Simulation summary

Formula & System & Method & Remark & Result \\
\hline
Si(111), with one H on each top Si atom & etch step (*Si)2SiCl2 → the surface without it + SiCl2(g) (SiCl2 leaving; once the site has reacted with 1 HCl), 1.15 nm² cell & r²SCAN+rVV10 & - & ZPE correction to ΔE$_{r}$ to the separated products -0.10 eV \\
otherwise hydrogen-terminated Si(001) 2x1 surface with rebonded SB-type steps & reaction Ge2H6(g) → GeH3* + GeH3* (dissociative adsorption; GeH3 goes to the Ge atom and GeH3 to the Si atom) at two neighbouring rebonded atoms at a step's foot (bare Si and bare Ge), 4.73 nm² cell & r²SCAN+rVV10 & other bonds change too; the product isn't quite the equation's & ZPE(product) − ZPE(separated reactants) -0.02 eV \\
α-cristobalite SiO$_{2}$(101) with single silanols (one OH per surface Si) at 4.9 per nm² & reaction O-Sn(NMe2)3* → O-Sn(NMe2)(NMeCH2)* + HNMe2 (hydrogen transfer between ligands; following O-H* + Sn(NMe2)4 → O-Sn(NMe2)3* + HNMe2; the grafted Sn is bonded to one O of the surface), 1.63 nm² cell & r²SCAN+rVV10 & other bonds change too & ZPE correction to the reaction energy, with separated products as the final state 0.02 eV \\